First-principles data

## bare α-Al2O3(0001), recoil ejection of Al from the surface, single trajectory, topmost Al bonded to 3 O atoms of the slab and given 16.96 eV of kinetic energy along the outward normal, 1.37 nm² supercell, T = 0 K
r²SCAN molecular dynamics results
magnetization integrated over the atomic spheres of the Al at 51.98 fs: 0.00 μB
magnetization integrated over the atomic spheres of the Al at 63.35 fs: 0.01 μB

## α-quartz SiO2 (P3221), interstitial Ga, in the lowest form on its migration path
PBEsol results
remark: not checked against measurements
relaxation volume (charge state +1, electron reservoir at the VBM): 29.5 Å3
relaxation volume in charge state +1 with the Fermi level at the conduction band minimum: 42.1 Å3

## (Y, F) co-doped rutile TiO2 with 1 Y replacing Ti and 1 F replacing O in 16 formula units, most stable configuration found, cell and ions fully relaxed, Cm symmetry, ideal rutile axes (a ≤ b)
LDA results
remark: not checked against measurements; the rutile cell can't hold a distortion that may lower it
lattice constant a: 4.576 angstrom
unit-cell edge length b: 4.576 angstrom
cell parameter along the c axis: 2.956 angstrom
unit-cell volume per formula unit (V/Z): 30.95 Å3
max(abs(α − 90°), abs(β − 90°), abs(γ − 90°)): 0.1 deg

## Ge, substitutional vanadium atom, defect charge -1, spin moment 2 μ_B, concentration 1·10²⁰ cm⁻³, neglecting scattering by free electrons and holes
HSE06 (partly with r²SCAN force constants) + T-matrix and Boltzmann transport results
remark: the same calculation in r2SCAN missed its lab check on dopants that give free carriers; leaves out scattering by the defect's spin or reorientation; from a small supercell, whose images affect the defect strongly
average inverse phonon lifetime due to defects at 0.5 THz: 0.078 ns⁻¹
average inverse phonon lifetime due to defects at 1 THz: 1.5 ns⁻¹
average inverse phonon lifetime due to defects at 1.5 THz: 14 ns⁻¹
average inverse phonon lifetime due to defects at 2 THz: 110 ns⁻¹
average inverse phonon lifetime due to defects at 3 THz: 59 ns⁻¹
average inverse phonon lifetime due to defects at 4 THz: 13 ns⁻¹

## interstitial H in amorphous Ga-Zn oxide (Ga:Zn = 1:2), 156-atom sample no. 1
DD-PBE0 + transition-state theory with r²SCAN prefactors results
remark: a learned potential made the glass; the activation energy is too high, to judge by measurements
log10 of the defect diffusion coefficient in cm²/s at 100 °C, with the Fermi level at the CBM and trapping at charge -1: -24.9
log10 of the defect diffusion coefficient in cm²/s at 200 °C, with the Fermi level at the CBM and trapping at charge -1: -19.7
log10 of the defect diffusion coefficient in cm²/s at 300 °C, with the Fermi level at the CBM and trapping at charge -1: -16.3
log10 of the defect diffusion coefficient in cm²/s at 400 °C, with the Fermi level at the CBM and trapping at charge -1: -13.9

## hydroxylated monoclinic ZrO2(-111) with 4.5 bridging OH nm⁻², reaction O-H* + SiMe3(NMe2) → O-SiMe3* + HNMe2 (SiMe3(NMe2) = (dimethylamino)trimethylsilane), 10 Pa gas pressure, 1.33 nm² cell
transition-state theory on ωB97M-V//r²SCAN+rVV10 results
remark: not checked against measurements
Arrhenius activation energy of the gaseous product's desorption step, 250 °C: 0.38 eV
log10 of the desorption rate constant of the gaseous product in s⁻¹ at 250 °C: 12.3

## formation of [Co(C2H2N3)(H2O)5]⁺ from [Co(H2O)6]²⁺ and C2H2N3⁻ with release of H2O in aqueous solution, ligand, in any protonation state: 1,2,4-triazole
ωB97M-V/SMD//B3LYP-D4 with 12 explicit outer waters results
remark: this method missed its lab check; the method's mean absolute error on like measurements is 1.8 log units
binding constant expressed as log10 K at 25 °C: 6.0
standard reaction free energy ΔG° at 25 °C: -34.2 kJ/mol

## bare W(110) versus amorphous SiO2 with 4.1 OH per nm², initial uptake of (diisopropylamino)silane after the inhibitor aniline (100 Pa; a layer with a one-molecule gap in each cell wherever it stays), precursor at 10 Pa
transition-state theory on optB88-vdW//r²SCAN+rVV10 (no better than guessing on published processes) results
remark: r2SCAN+rVV10 missed its lab check on sticking probabilities; first steps on ideal surfaces, not a film's selectivity; one patch of a glass that a learned potential made; the reference surface relaxed to a lower form; the slab has a lower form; this approach missed its lab check on selectivity; uptake on W(110) may be too high
base-10 logarithm of the uptake rate on W(110) relative to SiO2 at 150 °C: 0.0
base-10 logarithm of the uptake rate on W(110) relative to SiO2 at 250 °C: 0.0
base-10 logarithm of the uptake rate on W(110) relative to SiO2 at 350 °C: 0.1

## amorphous Si3N4 with surface densities of 4.3 NH2 and 4.3 NH per nm², reaction N-H* + HfCp(NMe2)3 → N-Hf(C5H5)(NMe2)2* + HNMe2 (HfCp(NMe2)3 = (cyclopentadienyl)tris(dimethylamido)hafnium) at a full inhibitor layer of CF3COOH (bound by CF3COOH + NH2* → C2O2F3* + NH3; 3.4 per nm²), less one molecule per cell,, 10 Pa gas pressure, 1.16 nm² cell
transition-state theory on rev-vdW-DF2//r²SCAN+rVV10 results
remark: not checked against measurements; an unconfirmed saddle; its edge-sharing tetrahedra may be unusually reactive; one patch of a glass that a learned potential made; the slab has a lower form; with estimated vibrations
log₁₀ of the net reaction rate per surface site (s⁻¹) at 150 °C, side reactions ignored: -17.3
log₁₀ of the net reaction rate per surface site (s⁻¹) at 250 °C, side reactions ignored: -15.2
log₁₀ of the net reaction rate per surface site (s⁻¹) at 350 °C, side reactions ignored: -13.8

## AlHCl2(ads) → AlCl2(ads) + H(ads) on Al-terminated RuAl(100)
rev-vdW-DF2 results
remark: this method puts whole depositions too far uphill
ΔE of reaction with adsorbates at infinite separation: 0.90 eV

## MoSSe/WSe2 heterobilayer with AbA CbC stacking (top layer Se-Mo-S from the bottom up), stacking order: bottom → top, anions: uppercase, in-plane lattices: strained to match
optB86b-vdW results
remark: not checked against measurements
out-of-plane potential difference (top minus bottom, in vacuum): -769.7 mV
interlayer shear phonon frequency with the layers treated as rigid: 10.8 cm⁻¹
wavenumber of the rigid-layer breathing mode: 26.3 cm⁻¹

## O2 adsorbed on Rh(111) precovered with 1.9 (EtCp) per nm², 1.57 nm² cell
optB88-vdW//rev-vdW-DF2 results
remark: the same calculation in rev-vdW-DF2 missed its lab check on clean surfaces
surface binding energy of the adsorbate, E_b (negative if bound): -2.03 eV

## a-InGaZnO4, O atom (bonded to 1 In and 2 Ga; 2.72 Å from the defect) at an O vacancy holding two H (charge +2; as one H on metal and a hydroxyl; the missing O was bonded to 2 In, 1 Ga and 1 Zn; nearest metals Ga at 2.0 Å, In at 2.2 Å, Zn at 2.5 Å, In at 2.5 Å and Zn at 3.2 Å)
r2SCAN results
remark: such values missed their lab check; a learned potential made the glass
¹⁷O quadrupolar coupling constant C_Q: 5.30 MHz
η_Q: 0.23

## gas-phase dissociation MgMe2 → MgMe + CH3
r²SCAN-D4//ωB97X-D3(BJ) results
remark: not checked against measurements
bond dissociation energy (BDE) at 0 K: 2.44 eV

## C (Fd-3m), B on C's site next to B on C's site, in its lowest form at each charge
r2SCAN results
minimum eigenvalue of the elastic dipole tensor P(q = -1), electron chemical potential at the VBM (positive for a defect that expands the host): 6.8 eV
elastic dipole tensor, middle principal component, q = -1, E_F at VBM, positive if the defect expands the lattice: 12.8 eV
highest principal component of the elastic dipole tensor, P_max (charge state -1, Fermi level at the valence band maximum, positive for expansion of the host): 12.8 eV

## reaction Cu(dmap)2* → Cu(CH3N(CH3)CH2C(CH3)O)(dmap)* + H* on Al-terminated θ-CuAl2(001), dmap: 1-dimethylamino-2-propoxide
rev-vdW-DF2 results
remark: this method missed its lab check; the barrier may be too low, as DFT didn't follow the whole path
forward activation barrier from the adsorbed reactant: 1.26 eV
transition-state energy referenced to the vapour-phase reactant: -3.34 eV

## bare TiN(100) slab, reaction Ru(dmbd)(CO)3 → Ru(CO)3* + dmbd* (Ru(dmbd)(CO)3 = tricarbonyl(2,3-dimethylbutadiene)ruthenium) at a full inhibitor layer of acetylacetone (enol) (bound by Hacac → C5H7O2* + ½ H2; 3.4 per nm²), less one molecule per cell,, in-plane cell area 1.78 nm²
r²SCAN+rVV10 results
remark: not checked against measurements; from a constrained structure, not a true saddle; its electronic state is in doubt
reaction barrier from the adsorbed state: 2.53 eV

## AlN, Ti atom occupying an Al lattice site
DD-RSH-CAM results
remark: this method missed its lab check on levels
ZPL for capture of a valence-band hole (initial charge state 0): 3.91 eV
Franck-Condon shift d_FC for capture of a hole by a center of charge 0: 0.90 eV
mean energy of the phonons coupled to hole capture by a centre of charge 0: 88 meV
lower limit on the Huang–Rhys factor for hole capture by a center of charge 0: 10.2
classical nonradiative hole-trapping barrier (defect charge 0 before capture): 2.53 eV
luminescence band maximum for radiative capture of a hole by the defect with charge 0: 3.01 eV

## amorphous In-Zn oxide (In:Zn = 5:1), In atom (bonded to 6 O; to 5 O without the defect; 3.80 Å from the defect) at an O vacancy holding two H (charge 0; as two H on metals; the missing O was bonded to 3 In; nearest metals In at 2.0 Å, In at 2.1 Å, In at 2.3 Å, In at 2.8 Å and In at 3.3 Å)
HSE06 on r²SCAN geometries results
remark: such values missed their lab check, which had only other elements; a learned potential made the glass
¹¹⁵In NMR quadrupolar coupling parameter C_Q: 267 MHz

## adsorbed CH3CH2I on Mo(110)
rev-vdW-DF2 results
remark: this method missed its lab check
surface binding energy of the adsorbate, E_b (negative if bound): -1.41 eV
formation energy referenced to gas-phase CH4, HI and H2: -0.18 eV

## amorphous In-Ga-Zn oxide (In:Ga:Zn = 4:1:1), O atom (bonded to 2 In, 1 Ga and 1 Zn at 1.89 to 2.40 Å), defect-free, quenched sample 3
r2SCAN results
remark: such values missed their lab check; a learned potential made the glass
¹⁷O quadrupolar coupling constant C_Q: 2.00 MHz
η_Q: 0.29

## Lu-doped wurtzite AlN with Lu on 33.3% of cation sites, (0001) film, +3% biaxial strain, Al32Lu16N48 SQS cell, homogeneous polarization switching via the h-BN-like structure
PBEsol results
remark: not checked against measurements
polarization reversal barrier: 121.9 meV per formula unit
energy difference between the reversed and initial states at fixed dopant positions: 1.4 meV per formula unit
half the switched polarization along c: 87.4 μC/cm²

## V_O–2F complex near the interface of a-Al2O3 on a-In3GaZn2O8, at a depth of 0.6 Å in amorphous In3GaZn2O8 from interface 2
HSE06 results
remark: one site in one model; shallow levels aren't counted
charge state stable throughout the band gap of amorphous In3GaZn2O8: 0.00 e

## hexagonal La2O3 (P-3m1), Rh atom occupying a La lattice site
DD-RSH-CAM results
remark: less sure for a partly filled d or f shell; r2SCAN misplaces the host's 4f levels; the host's gap may be too wide
(3-/2-) thermodynamic transition level above the valence band edge: 4.81 eV
(3-/2-) thermodynamic transition level below the conduction band edge: 1.47 eV
(4-/3-) thermodynamic transition level above the valence band edge: 5.07 eV
(4-/3-) thermodynamic transition level below the conduction band edge: 1.21 eV